Within r2SCAN meta-GGA, Li4Sr2PbSn [Pmm2] is found to have a volume of 26.5 Å³/atom.
Ho5Mg24 [I-43m] was studied in r2SCAN meta-GGA, where its volume equals 24.3 Å³/atom.